(1̄11) twinning interface in monoclinic HfO₂
functional: r2SCAN
remark: not checked against measurements
work of separation: 1.58 J/m²